According to PET-OMat-S (machine-learned potential), the point defect Bi_Sn (6-fold site) in SrSn2Te3 (space group Pmc2_1, #26) (1/8 substitution) has a substitution energy E_sub of 0.65 eV.